When Cr2PuRb3Se6 in C2/m is calculated with r²SCAN+rVV10 shifted to the HSE06 gap, the calculated energy difference ΔE (absorption onset minus band gap) is 0.48 eV, the photon energy hν at the 10 per micron onset of direct absorption is 2.13 eV, the optical absorption coefficient for vertical transitions at a wavelength of 589 nm is 9.9 per μm and the ideal solar cell efficiency η (thickness L = 0.5 μm, direct absorption) is 17.9 %. We ran r²SCAN+rVV10 shifted to the HSE06 gap on Br10La6Tc in P-1 and found that its calculated energy difference ΔE (absorption onset minus band gap) is 0.04 eV, its photon energy hν at the 10 per micron onset of direct absorption is 1.69 eV, its optical absorption coefficient for vertical transitions at a wavelength of 589 nm is 13 per μm and its ideal solar cell efficiency η (thickness L = 0.5 μm, direct absorption) is 25.1 %. We ran r²SCAN shifted to the HSE06 gap on CuF7Rb4 in C2/m and found that its calculated energy difference ΔE (absorption onset minus band gap) is 0.02 eV, its photon energy hν at the 10 per micron onset of direct absorption is 3.64 eV, its optical absorption coefficient for vertical transitions at a wavelength of 589 nm is 0.00 per μm and its ideal solar cell efficiency η (thickness L = 0.5 μm, direct absorption) is 9.7 %. We ran r²SCAN shifted to the HSE06 gap on KMnP in P4/nmm and found that its calculated energy difference ΔE (absorption onset minus band gap) is 0.03 eV, its photon energy hν at the 10 per micron onset of direct absorption is 2.49 eV, its optical absorption coefficient for vertical transitions at a wavelength of 589 nm is 1.9 per μm and its ideal solar cell efficiency η (thickness L = 0.5 μm, direct absorption) is 20.7 %.